Crystal	Space group	Functional	Calculated DD-RSH-CAM minimum direct gap minus fundamental gap [eV]
Al2BH12Li3	P21	DD-RSH-CAM	0.15
N2SeZr2	P63/mmc	DD-RSH-CAM with spin-orbit coupling	1.36
Be4In3Al5S16	P1	DD-RSH-CAM with spin-orbit coupling	0.00
BiCl6NaPb	P-6	DD-RSH-CAM with spin-orbit coupling	0.05